DFT results

## dual cation-doped m-HfO2 (P21/c) with La on 12.5% and Si on 6.25% of cation sites and charge-compensating vacancies on 3.12% of O sites, zero stress, one Hf26La4Si2O62 special quasirandom structure (SQS)
HSE results
remark: the monoclinic phase is strongly distorted; a more distorted form of the stress-free monoclinic phase is lower
εr^S (static, mean): 17.3
lowest principal static κ at fixed strain: 15.6
ε2^S (static, ε1^S ≤ ε2^S ≤ ε3^S, principal values): 16.8
largest principal low-frequency dielectric constant, clamped (fixed strain): 19.5

## Ge(100)-(2×1), with one OH and one H on each dimer, and every OH on the same side of the row, band of the bend of OH bonded to Ge (the higher in wavenumber of 2 such; one mode per cell) at the reacting site after the step O-H* + Hf(NEtMe)4 → O-Hf(NEtMe)3* + HNEtMe, 1.3 nm² cell
r2SCAN+rVV10 results
remark: not checked against measurements; the product may have lower forms
IR intensity per cell with the field normal to the surface: 9.7 km/mol

## tetragonal germanium dioxide, Mg at an interstitial site, +2 charge state, 1 × 10²⁰ defects per cm³, excluding scattering by free carriers, isotropic average
PBEsol (partly with r2SCAN force constants) + T-matrix and Boltzmann transport results
remark: the same calculation in r2SCAN missed its lab check on dopants that give free carriers; the defect's scattering is probably a little low
lattice thermal conductivity suppression (1 − κL/κL,0) at 300 K: 34 %
extra thermal resistivity at T = 300 K: 12 m K/kW

## NiGa in Pm-3m, (100) surface, 17.3 Å slab cut with a step profile, in-plane cell lengths 4.07 and 4.07 Å, Ni lying 1.28 Å inward of the outermost atom
r²SCAN results
remark: r2SCAN probably overstates the clean faces' magnetism
net Bader charge: -0.27 e
shortest Ni-Ga interatomic distance: 2.402 Å

## amorphous In-Ga-Zn oxide (In:Ga:Zn = 1:3:2), Zn atom (bonded to 4 O at 1.92 to 2.01 Å), defect-free, quenched sample 8
r²SCAN results
remark: such values missed their lab check; a learned potential made the glass
C_Q(⁶⁷Zn): 8.1 MHz
asymmetry parameter η of the electric field gradient tensor: 0.36

## aqueous conversion of [Pb(C2H7NO)(OH)]⁺ (distorted trigonal pyramidal, singlet, ligand bound by 1 alcohol OH and 1 amine N, protonated at coordinated alcohol O) to [Pb(C2H6NO)(H2O)]⁺ (trigonal pyramidal, singlet, ligand bound by 1 alcohol O and 1 amine N), balanced by liquid water; ligand, in any protonation state: ethanolamine
ωB97M-V/SMD//B3LYP-D4 with no outer waters results
remark: not checked against measurements
standard-state Gibbs free energy change (25 °C): -1.8 kJ mol⁻¹

## O vacancy with 2 added H atoms near the amorphous SiO2/amorphous InGaZnO4 interface, distance from interface 1 into the amorphous SiO2: 5.6 Å
HISS results
remark: one site in one model; includes a wider rearrangement of the stack; an unsure charge correction; the passivant doesn't stay bonded at the defect; not checked against measurements
Eb relative to 2 free H atoms (positive if bound), EF at the VBM of a-InGaZnO4: 10.47 eV
energy required to remove 2 H as free atoms, with EF at the mid-gap of amorphous InGaZnO4: 6.91 eV

## reaction MoCp(CO)2(NO)* → MoCp(CO)2* + NO* on Mo(321) precovered with 10.8 NH per nm², periodic surface cell of 1.67 square nanometres
RPBE//rev-vdW-DF2 results
remark: the surface itself rearranges; an adsorbed state may be short-lived; it may split as it lands; the barrier may be far too high, as the path may not begin at the reactant's lowest pose; only an estimate, as no saddle converged
activation energy from the adsorbed reactant: 2.37 eV

## hydroxylated m-HfO2(001) with 7.6 bridging OH/nm², band of the bend of OH bonded to two Hf (mixed with the Hf-O stretch of OH bonded to two Hf; the 3rd highest in wavenumber of 3 such; one mode per cell) at the reacting site after the step O-H* + O-MoO2Cl* → (O)2MoO2* + HCl (earlier: MoO2Cl2 binds at O-H and loses Cl as HCl), slab model with a cell area of 1.1 nm²
GGA-PBEsol results
remark: not checked against measurements; the product may have lower forms; less sure, as it couples to atoms that were held; rough, from few k-points
IR intensity per cell summed over both in-plane directions: 240 km/mol

## Y2Si2O7 (amorphous), one Ne atom, at one cell's bottleneck, in a ring of 2 Y, 2 Si and 4 O atoms, centred 1.53 Å from the nearest atom of the undisturbed glass, closest contact Ne to O 2.32 Å
PBE0-D3(BJ) on r2SCAN+rVV10 geometries results
remark: not checked against measurements; a learned potential made the glass; bonds of the glass change
energy barrier for permeation from the gas phase to the highest saddle point on the most favourable path through the glass: 2.24 eV
bottleneck energy of the easiest diffusion path through the glass, relative to the most stable site: 2.18 eV

## O interstitial in an amorphous In-Ga mixed oxide (In:Ga = 1:2 by moles of metal), mean over 3 sites with 2 In + 2 Ga around the defect's anion
HSE results
remark: a learned potential made the glass; not checked against measurements; it may sooner change its charge at some sites; a lower hop is often missed
lowest single-hop barrier (charge -2, the spare oxide ion moves on): 1.15 eV

## TaP in I41md, free-standing 3.04 nm thick (112) film, 28 atomic layers, unlike faces with the top one Ta-terminated
RPBE on rescaled r2SCAN geometries results
remark: not checked against measurements
E − E_bulk per atom at 0 K: 0.134 eV/atom
excess energy normalized by the nominal surface area at 0 K: 2.05 J m-2

## zirconium diboride in P6/mmm, vacancy-assisted Sc migration, Zr-site substitutional–vacancy pair, vacancy also on the Zr site
optB86b-vdW on r2SCAN geometries results
remark: the same calculation in r2SCAN missed its lab check; may not be converged with the cell's size
extrinsic diffusion activation energy (fixed vacancy concentration): 6.02 eV

## a-In-Zn-O (cation ratio In:Zn = 2:1), O atom (neighbours In at 2.04 Å (which has 5 O), In at 2.15 Å (4 O), In at 2.18 Å (5 O); 3.32 Å from the defect) at an O vacancy holding one H (charge -1; as H on metal; the missing O was bonded to 3 In and 1 Zn; nearest metals In at 1.9 Å, In at 2.1 Å, In at 2.6 Å, Zn at 2.7 Å and In at 2.9 Å)
HSE06 ΔSCF on r2SCAN geometries results
remark: not checked against measurements; a learned potential made the glass; it may ionize in a larger cell; metals trap two of the electrons, and in HSE06 such forms are almost never as stable as charge +1; without the cell's charged background, about 0.2 eV higher per unit of positive charge
ΔEB(O 1s) with respect to the pristine-film O average: -0.59 eV

## SiF adsorbed on Si-terminated ZrSi2(021) (axes c < a < b)
rev-vdW-DF2 results
remark: this method missed its lab check
formation energy relative to HF(g), SiH4(g) and H2(g): -1.96 eV

## bare W(110), N atom (bonded to 2 C and Hf, and to W of the surface; one of 3 alike) of intact adsorbed Hf(NEtMe)4, coverage 0.67 per nm²
RPBE ΔSCF on r2SCAN+rVV10 geometries results
remark: not checked against measurements
core-level N 1s binding-energy shift (relative to N bonded to 2 C and Hf in gaseous Hf(NEtMe)4, after adding the adsorbate-free surface's work function): 0.66 eV